HSE06 on r²SCAN geometries run on 4H-SiC:Ti (P63mc, [Ti] = 3.0×10²¹ cm⁻³, 6.25% of C sites), ordered array of neutral impurities on quasi-cubic (k) sites, 4 nearest-neighbor Si, pure host's r2SCAN lattice, local symmetry C1h, spin-orbit coupling neglected (remark: not checked against measurements; the structure may be peculiar to so small a cell) finished: shift on doping of the lowest level into which the valence band edge splits = -0.277 eV, spectral weight of the lowest level into which the valence band edge splits = 37 %, shift on doping of the second-lowest level into which the valence band edge splits = -0.235 eV, spectral weight of the second-lowest level into which the valence band edge splits = 32 %
TASK on r²SCAN geometries run on BP (F-43m) with Mg on 1.56% of the B sites (6.7×10²⁰ cm⁻³), periodic array of neutral dopants, at the undoped r2SCAN lattice, no spin-orbit coupling (remark: not checked against measurements; its carriers are neither clearly free nor bound; the valence band edge is ill-defined) finished: shift on doping of the lowest level into which the valence band edge splits = -0.515 eV, spectral weight of the lowest level into which the valence band edge splits = 27 %, shift on doping of the second-lowest level into which the valence band edge splits = 0.249 eV, spectral weight of the second-lowest level into which the valence band edge splits = 70 %
TASK on r²SCAN geometries run on phosphorus-doped In2O3 (Ia-3) containing 9.5×10²⁰ cm⁻³ of substitutional P_In (3.12% of that sublattice), ordered array of neutral impurities, 6 nearest-neighbor O, pure host's r2SCAN lattice, local symmetry 2, spin-orbit coupling neglected (remark: not checked against measurements) finished: shift on doping of the lowest level into which the valence band edge splits = -0.349 eV, spectral weight of the lowest level into which the valence band edge splits = 10 %, shift on doping of the second-lowest level into which the valence band edge splits = -0.078 eV, spectral weight of the second-lowest level into which the valence band edge splits = 43 %, shift on doping of the third-lowest level into which the valence band edge splits = -0.014 eV, spectral weight of the third-lowest level into which the valence band edge splits = 23 %
r²SCAN run on C-doped InAlP2 (P-4m2, 1.4×10²¹ cm⁻³, 12.5% of In sites substituted), long-range-ordered alloy, q = 0 dopant with periodic images, r2SCAN lattice of the undoped host, site point group m, no SOC (remark: not checked against measurements; another form is close in energy, and other methods may prefer it) finished: shift on doping of the lowest level into which the valence band edge splits (minority spin) = -0.174 eV, spectral weight of the lowest level into which the valence band edge splits (minority spin) = 13 %, shift on doping of the second-lowest level into which the valence band edge splits (minority spin) = -0.019 eV, spectral weight of the second-lowest level into which the valence band edge splits (minority spin) = 40 %, shift on doping of the third-lowest level into which the valence band edge splits (minority spin) = 0.316 eV, spectral weight of the third-lowest level into which the valence band edge splits (minority spin) = 23 %